Calculated properties

Within HSE06, orthorhombic VAgK2S4(010) surface (space group Fddd) (12.8-Å-thick slab) is found to have a calculated E_g^dir of 1.999 eV.
Within LDA, trigonal Zn2HgTe3(11-20) surface (space group P3m1) (4.4-Å-thick slab) is found to have a calculated E_g^dir of 2.149 eV.